Calculated properties

short-circuited TaN(111)/Pca2_1-Hf0.5Zr0.5O2(001)/TaN(111) heterostructure with each electrode terminated by its Ta plane, 8 cation planes thick, ordered alloy, rock-salt TaN strained to fit the film, abrupt single-domain model, polarization counted from cubic fluorite, with 1/2 O added for each outermost cation at its top interface, polarized away from the top interface, planes counted from the interface that the polarization points away from
functional: r2SCAN+rVV10
remark: not checked against measurements; an electrode reconstructed
out-of-plane polar offset Δz(cation–anion) at cation plane 1: 0.37 Å
out-of-plane polar offset Δz(cation–anion) at cation plane 2: 0.32 Å
out-of-plane polar offset Δz(cation–anion) at cation plane 3: 0.33 Å
out-of-plane polar offset Δz(cation–anion) at cation plane 4: 0.33 Å
out-of-plane polar offset Δz(cation–anion) at cation plane 5: 0.34 Å
out-of-plane polar offset Δz(cation–anion) at cation plane 6: 0.34 Å

a shorted capacitor of wurtzite Al0.86Sc0.14N (0001) between Nb-ended NbN(111) electrodes, 8 cation planes thick, ordered alloy with zigzag chains of the rarer cation, rock-salt NbN strained to fit the film, abrupt single-domain model, planes counted from the interface that the polarization points away from
functional: r2SCAN+rVV10
remark: not checked against measurements
out-of-plane polar offset Δz(cation–anion) at cation plane 1: 0.60 Å
out-of-plane polar offset Δz(cation–anion) at cation plane 2: 0.57 Å
out-of-plane polar offset Δz(cation–anion) at cation plane 3: 0.58 Å
out-of-plane polar offset Δz(cation–anion) at cation plane 4: 0.58 Å
out-of-plane polar offset Δz(cation–anion) at cation plane 5: 0.58 Å
out-of-plane polar offset Δz(cation–anion) at cation plane 6: 0.58 Å

wurtzite-type AlN(0001) layer contacted on both sides by grounded WSi2(110) electrodes, 8 cation planes thick, tetragonal WSi2 strained to fit the film, abrupt single-domain model, polarized from bottom to top, with one N moved from the film's outermost layer into the electrode at the top interface, one per 75 Å², neutral cell, planes counted from the interface that the polarization points away from
functional: r2SCAN+rVV10
remark: not checked against measurements; an electrode reconstructed
out-of-plane polar offset Δz(cation–anion) at cation plane 1: 0.57 Å
out-of-plane polar offset Δz(cation–anion) at cation plane 2: 0.59 Å
out-of-plane polar offset Δz(cation–anion) at cation plane 3: 0.59 Å
out-of-plane polar offset Δz(cation–anion) at cation plane 4: 0.59 Å
out-of-plane polar offset Δz(cation–anion) at cation plane 5: 0.59 Å
out-of-plane polar offset Δz(cation–anion) at cation plane 6: 0.59 Å

wurtzite Al0.67Sc0.33N(0001) capacitor with short-circuited Pt(111) electrodes, 8 cation planes thick, ordered alloy with zigzag chains of the rarer cation, fcc Pt strained to fit the film, abrupt single-domain model, polarized from bottom to top, with one added H atom in the top electrode, one per 55 Å², neutral cell, planes counted from the interface that the polarization points away from
functional: r2SCAN+rVV10
remark: not checked against measurements
out-of-plane polar offset Δz(cation–anion) at cation plane 1: 0.44 Å
out-of-plane polar offset Δz(cation–anion) at cation plane 2: 0.52 Å
out-of-plane polar offset Δz(cation–anion) at cation plane 3: 0.51 Å
out-of-plane polar offset Δz(cation–anion) at cation plane 4: 0.51 Å
out-of-plane polar offset Δz(cation–anion) at cation plane 5: 0.51 Å
out-of-plane polar offset Δz(cation–anion) at cation plane 6: 0.51 Å